Simulation summary

orthorhombic NbI$_{4}$ [Cmc2$_{1}$] | HSE06 | computed band gap: 1.01 eV
triclinic C$_{18}$H$_{12}$F$_{4}$I$_{2}$N$_{2}$ [P$\bar{1}$] | r2SCAN+rVV10 | elastic constant (C11): 25.3 GPa | elastic constant (C12): 23.4 GPa | elastic constant (C13): 11.2 GPa | elastic constant (C22): 26.7 GPa | elastic constant (C23): 12.0 GPa | elastic constant (C33): 19.4 GPa
Sr₃RhTiO₇ [I4mm, no. 107] | r²SCAN | net moment: 0.09 μB per atom
hexagonal Cu$_{2}$Sn$_{3}$ [P6$_{3}$/mmc] | r²SCAN | volume: 20.6 Å³ per atom
Ti2MnPt2CuGa2 [P-4m2] | r²SCAN | states at the Fermi level: 0.47 per eV per atom
MnRuRhSb [F-43m] | r²SCAN | interband ε2 (3 eV): 14 | interband ε2 (5 eV): 11
monoclinic CoRh$_{6}$Pd [C2/m] | r²SCAN | nearest neighbours (Rh–Rh): 2.61 Å | nearest neighbours (Co–Rh): 2.63 Å | nearest neighbours (Rh–Pd): 2.69 Å
triclinic KHfCl$_{14}$ [P1] | HSE06 | sizes of the largest moments within atomic spheres (Cl): 0.31 μB
orthorhombic Fr$_{2}$FeSe$_{2}$ [Ibam] | r2SCAN+rVV10 | mean Bader charge (Fr): 0.76 e | mean Bader charge (Fe): 0.87 e | mean Bader charge (Se): -1.20 e
rhombohedral SnAsTe$_{3}$ [R3m] | r2SCAN+rVV10 | interband ε2 (3 eV): 20 | interband ε2 (5 eV): 3.2
tetragonal Sc$_{3}$FePd$_{12}$ [P4/mmm] | r²SCAN | nearest neighbours (Fe–Pd): 2.72 Å | nearest neighbours (Pd–Pd): 2.72 Å | nearest neighbours (Sc–Pd): 2.79 Å
orthorhombic Fr$_{2}$KAm$_{2}$Si$_{4}$O$_{14}$ [Cmmm] | r²SCAN | sizes of spin moments (with spin-orbit coupling, Am): 4.03 μB | net spin moment (with spin-orbit coupling): 8.66 μB per formula unit
monoclinic SrGa$_{2}$O$_{4}$ [P2$_{1}$] | r2SCAN shifted to the HSE06 gap | onset of direct absorption at 1 per μm: 4.86 eV | computed onset above band gap: 0.05 eV | onset of direct absorption at 10 per μm: 5.49 eV | direct absorption at 589 nm: 0.00 per μm | efficiency of an ideal solar cell 0.5 μm thick by direct absorption: 0.0 %
LaPdAl3 [Pnma] | r²SCAN | states at the Fermi level per eV per atom of its element (La 5d): 0.72 | states at the Fermi level per eV per atom of its element (La 4f): 0.066 | states at the Fermi level per eV per atom of its element (Pd 4d): 0.15 | states at the Fermi level per eV per atom of its element (Al 3p): 0.25
orthorhombic La$_{3}$SnS$_{2}$ [Immm] | r2SCAN+rVV10 | energy of formation: -1.91 eV per atom
orthorhombic Ag$_{14}$InSb [Amm2] | r²SCAN | states at the Fermi level per eV per atom of its element (Ag 4d): 0.035 | states at the Fermi level per eV per atom of its element (In 5s): 0.13 | states at the Fermi level per eV per atom of its element (In 5p): 0.39 | states at the Fermi level per eV per atom of its element (Sb 5s): 0.066 | states at the Fermi level per eV per atom of its element (Sb 5p): 0.39